Computed values

| Formula | Case | Method | Remark | C_Q (e²qQ/h) of ¹⁷O [MHz] |
|---|---|---|---|---|
| amorphous InGaZnO4 of low density (4.75 g/cm³) | O atom (bonded to 1 In, 1 Ga and 1 Zn; 2.71 Å from the defect) at interstitial H (charge -1; as H on metal; nearest metals Ga at 1.6 Å, Ga at 2.0 Å, Ga at 2.8 Å, Zn at 3.3 Å and In at 3.4 Å) | HSE06 on r2SCAN geometries | such values missed their lab check; a learned potential made the glass; usually not the lowest form at this charge | 6.26 |